crystal  space group  functional  remark  highest zone-center phonon [cm-1]
LaAlB2O6  R-3  SevenNet-0 (machine-learned potential)  without LO-TO splitting  1221